- Ta2MoSiC4 in P3m1, no. 156: r2SCAN formation energy from the elements 0.05 eV atom⁻¹
- Al3Cu3SeS5 in P31m: HSE06 formation energy from the elements -0.83 eV atom⁻¹
- CrCo5 in Cmmm, no. 65: r2SCAN (remark: doubtful: it includes the strain energy of another functional's geometry) formation energy from the elements 0.19 eV atom⁻¹
- Mo4NiGaC2 in P-6m2, no. 187: mBEEF formation energy from the elements 0.03 eV atom⁻¹
- Ta3TiW2C3 in P3m1, no. 156: HSE06 formation energy from the elements -0.56 eV atom⁻¹
- ScBi3Fe2O9 in C2/m, no. 12: r2SCAN (remark: doubtful: it includes the strain energy of another functional's geometry) formation energy from the elements -1.59 eV atom⁻¹
- BaZnHgGa2 in Imm2: r2SCAN formation energy from the elements -0.40 eV atom⁻¹
- YPdTl in P-62m, no. 189: TM (remark: doubtful: it includes the strain energy of another functional's geometry) formation energy from the elements -0.67 eV atom⁻¹
- K3RhO4 in I4/mmm: PBEsol formation energy from the elements -1.12 eV atom⁻¹
- Gd2CuPtAl8Ge4 in C2/m, no. 12: HSE06 formation energy from the elements -0.57 eV atom⁻¹
- Al2PbZrO6 in R3, no. 146, R3 site ordering, fraction of unlike pairs = 23%: r2SCAN+rVV10 (remark: doubtful: it includes the strain energy of another functional's geometry) formation energy from the elements -2.89 eV atom⁻¹
- In4N3P in Cm, no. 8: HSE06 (remark: doubtful: it includes the strain energy of another functional's geometry) formation energy from the elements 0.09 eV atom⁻¹
- BaAg2Ge3 in P6/mmm, no. 191: HSE06 formation energy from the elements -0.16 eV atom⁻¹
- La2ScInO6 in C2/m, no. 12: PBEsol formation energy from the elements -3.07 eV atom⁻¹
- Sn2Ge3Se2Te3 in Imm2, no. 44: HSE06 formation energy from the elements -0.16 eV atom⁻¹
- MnIrCoAl in P4/nmm, no. 129: r2SCAN formation energy from the elements -0.55 eV atom⁻¹
- Zr2PbB in R-3m, no. 166: r2SCAN formation energy from the elements -0.60 eV atom⁻¹
- SrAuCu4 in P-6m2, no. 187: PET-OMat-S (machine-learned potential) formation energy from the elements -0.19 eV atom⁻¹
- In3Al2P3As2 in R3m, no. 160: PET-OMAD-S (machine-learned potential) formation energy from the elements -0.29 eV atom⁻¹
- La2C2P4ClF in Pm, no. 6: HSE06 formation energy from the elements -0.84 eV atom⁻¹
- C5F2BrI2N in P21/c, no. 14: r2SCAN+D3(BJ) formation energy from the elements -0.31 eV atom⁻¹
- YSc2P3 in I4/mmm, no. 139: vdW-DF-cx formation energy from the elements -1.62 eV atom⁻¹
- Mg2Y3Ga in P-3m1, no. 164: PBEsol formation energy from the elements -0.28 eV atom⁻¹
- InPS in C2/m: r2SCAN+D3(BJ) formation energy from the elements -0.38 eV atom⁻¹